Calculations on zircon-type LuVO4 (ε = +2.4% along [001], all other strain components zero) with r2SCAN+D3(BJ)-ATM+SOC yield an energy relative to the unstrained cell of 7.018 meV/atom and a uniaxial stress, positive in tension of 7.145 GPa.
Calculations on TiMnRhGe (F-43m) (-1.6% equibiaxial strain in (001)) with PBEsol yield an energy relative to the unstrained cell of 8.993 meV/atom and a mean in-plane stress, positive in tension of -6.681 GPa.
With PET-OMat-S (machine-learned potential), we obtain for Pd3AgCu2 (P-3m1) ([11-20]–[0001] shear strain: +3.6%) an energy relative to the unstrained cell of 2.678 meV/atom and a shear stress of 1.604 GPa.
With GFN1-xTB (tight binding), we obtain for rock salt InN (Fm-3m) ([110]–[001] shear strain: +2.25%) an energy relative to the unstrained cell of 1.137 meV/atom and a shear stress of 1.127 GPa.
Calculations on CdGa2O4 (P-42m) (+1.2% equibiaxial strain in (001)) with PBEsol yield an energy relative to the unstrained cell of 1.734 meV/atom and a mean in-plane stress, positive in tension of 1.630 GPa.
With rigid-ion Morse (force field), we obtain for MgZn2O3 (I-4m2) (-2.25% biaxial strain in the (110) plane, other dimensions held) an energy relative to the unstrained cell of 11.54 meV/atom and a mean in-plane stress, positive in tension of -7.350 GPa.
Calculations on GaB2P3 (P3m1) ((0001) in-plane biaxial strain of +1.6%, no out-of-plane cell relaxation) with WC yield an energy relative to the unstrained cell of 5.488 meV/atom and a mean in-plane stress, positive in tension of 4.112 GPa.
Calculations on PbTe (P6_3/mmc) (-1.2% equibiaxial strain in (11-20)) with GFN1-xTB (tight binding) yield an energy relative to the unstrained cell of 2.268 meV/atom and a mean in-plane stress, positive in tension of -1.064 GPa.